Simulation summary

Task: estimate the RPBE//rev-vdW-DF2 result for the surface reaction N2O(ad) → NO(ad) + N(ad) on ethylbenzene-modified Ru(0001) (1.3 molecules nm⁻²) (1.59 nm² cell, PhEt: ethylbenzene).
Answer: activation energy from the adsorbed reactant 0.29 eV, reverse activation barrier from the separately adsorbed products 2.19 eV and transition-state level on the energy profile, with the gas-phase reactant as zero -0.07 eV

Task: estimate the r²SCAN result for Ti3SiC2 (P6_3/mmc, No. 194).
Answer: average Bader charge of Ti 1.63 e, average Bader charge of Si -1.05 e and average Bader charge of C -1.92 e

Q: What does r2SCAN+rVV10//rev-vdW-DF2 give for the reaction cyclo[C(CHCH3)CHCHCHCH]* → cyclo[C(CHCH2)CHCHCHCH]* + H* on Si-terminated IrSi(011) (axes b < a < c) (remark: not checked against measurements)?
A: The reaction energy for separately adsorbed reactants and products is 0.20 eV.

Q: What does HSE06 give for silicon replacing nitrogen in AlN (charge +2, spin 3/2, about C3v symmetry, nucleus: Si with 4 Al at 2.39 to 2.42 Å, part of the defect and with the most spin)?
A: The Voronoi atomic spin population ρ is 1.451 electrons, the atomic s spin population ρ_s (PAW sphere) is 0.024 electrons, the spin-up minus spin-down p occupation in the atom's PAW sphere is 0.675 electrons and the d-projected spin magnetization within the atom's PAW sphere is 0.014 electrons.